First-principles data

Zn-substituted AlP (F-43m, 1.56% Zn occupancy on the Al site, 3.8×10²⁰ cm⁻³) (r2SCAN cell size and shape kept as before doping, periodically spaced neutral dopants, local point group -43m) was studied in r²SCAN (remark: not checked against measurements), where its mean nearest-neighbor distance of Zn equals 2.374 Å, its displacement of Zn from the lattice site equals 0.00 Å and its mean nearest-neighbor distance of the replaced atom in the undoped host equals 2.372 Å.